[r²SCAN molecular dynamics] hydroxylated monoclinic HfO2(-111) (2.3 terminal and 2.3 bridging OH per nm²) with OH replaced by F at 3.1 per nm², recoil ejection of HfF from the surface, kick along the outward normal to the group HfF as a whole, which has 5 Hf-O and 1 Hf-F bonds to the surface and whose Hf lies 1.85 Å below the highest atom, 1.31 nm² cell at 0 K, one trajectory after a recoil of 22.6 eV (remark: may be off, as the trajectory didn't conserve energy well): gain in potential energy (at 11.8 fs) = 1.48 eV, gain in potential energy (at 22.3 fs) = 3.35 eV, gain in potential energy (at 35.8 fs) = 5.37 eV, gain in potential energy (at 49.3 fs) = 8.08 eV, gain in potential energy (at 65.8 fs) = 10.91 eV, gain in potential energy (at 86.8 fs) = 13.04 eV
[r²SCAN molecular dynamics] β-Si3N4 (0001) with surface densities of 6.0 Si–H and 6.0 NH per square nanometre, one impact of a neutral 25 eV Ar atom, incident along the normal, on a line that passes 0.10 Å from H 0.6 Å above the top and 0.53 Å from N 0.2 Å below the top, slab at 0 K, depths below the host's highest atom, negative above it (remark: one trajectory, not a mean): gain in potential energy (at 42.2 fs) = 15.22 eV, gain in potential energy (at 63.5 fs) = 15.75 eV, gain in potential energy (at 101.6 fs) = 11.18 eV, gain in potential energy (at 130.4 fs) = 7.71 eV, gain in potential energy (at 143.7 fs) = 6.96 eV, gain in potential energy (at 170.3 fs) = 6.77 eV